Simulation summary

## PdPtGe₄ (P4/mmm, no. 123)
HSE06 results
energy of formation: -0.30 eV/atom

## ordered CdSe₀.₂₅Te₀.₇₅ (Pm, no. 6)
r²SCAN results
energy of formation: -0.60 eV/atom